Computed values

## Ni2Al3 [P-3m1], S trapped at a vacancy of Al, the lowest of the inequivalent Al sites, S next to 5 Ni and 6 Al
r2SCAN meta-GGA results
minimum S-Ni distance: 2.36 angstrom
minimum S-Al distance: 2.78 angstrom
S offset from the closest perfect-lattice Al position (a vacancy): 0.02 angstrom